{"formula": "cubic Ba₂Te₃Tl₂", "sg": "I2₁3", "xc": "HSE06 hybrid DFT", "theoretical E_gap [eV]": 1.9}
{"formula": "orthorhombic GaGeNb", "sg": "Cmcm", "xc": "PBE0", "theoretical E_gap [eV]": 0.0}
{"formula": "Ce2Ho3Pa3O16", "sg": "Im-3m", "case": "ion: H, by: interstitial, directions: 3", "xc": "HSE06 (on a learned potential's structures, which DFT didn't relax again where its forces were small, with any size correction from that potential's own relaxations, and in HSE06's lattice)", "HSE06-calculated migration energy E_m for 3D diffusion of H_i [eV]": 0.16}
{"formula": "tetragonal Cu₉Pd₂Sb₂Zn₅", "sg": "P4mm", "xc": "r2SCAN meta-GGA", "mean atomic volume [A^3/atom]": 14}
{"formula": "trigonal S₇SeTa₄", "sg": "P-3m1", "xc": "r2SCAN+rVV10", "shear modulus [GPa]": 34, "E-modulus [GPa]": 84}
{"formula": "HfV3WOs", "sg": "R3m", "xc": "r2SCAN meta-GGA", "compression modulus [GPa]": 237}
{"formula": "tetragonal Hg₄Li₈PbSn₃Te₁₆", "sg": "P-4", "case": "Cu at an interstitial site (Cuᵢ)", "xc": "r2SCAN+rVV10", "remark": "with one Li atom pushed out of its site, may include the filling of a band", "E_b of one added Cu atom [eV]": -0.43}
{"formula": "monoclinic CaSc₂Te₄", "sg": "P2/m", "xc": "r2SCAN+rVV10", "calculated density [g/cm^3]": 4.88, "decomposition energy ΔE_d (compound minus competing phases) [meV/atom]": 19, "E_coh [eV per atom]": 4.51}
{"formula": "tetragonal AlSi₃W₂", "sg": "P4mm", "case": "(110)-oriented surface", "xc": "r2SCAN meta-GGA", "workfunction [eV]": 4.2}
{"formula": "orthorhombic KMnO₄", "sg": "Pnma", "xc": "r2SCAN+U+rVV10", "theoretical minimum direct band gap [eV]": 2.22}
{"formula": "Ba3Y2Zr2Si16N28", "sg": "P3m1", "case": "compare: mixture", "xc": "BEEF-vdW against the same mixture relaxed again", "BEEF-vdW energy relative to the mixture of competing phases [meV/atom]": 41}
{"formula": "orthorhombic Cs₂MnSe₂", "sg": "Ibam", "xc": "r2SCAN+rVV10", "E_form [eV per atom]": -1.3}